crystal; space group; theory; elastic stiffness C16 [GPa]
Y8Sn5Ge; I-4; r²SCAN; -3.0